Formula & Space group & Case & Functional & Calculated band gap [eV] \\
\hline
K3RbCd4Cl12 & Im-3m & - & HSE06@PBE & 3.01 \\
(11-20) B$_2$NP surface & R3m, rhombohedral & film thickness 8.7 Å & vdW-DF2 & 0.68 \\